Computed values

According to optB88-vdW, MgZrRuIn (P4mm) has a DOS within ~0.2 eV of EF of 0.523 states/eV per atom and a mean magnitude of the group velocity on the Fermi surface of 4.141 10⁵ m/s.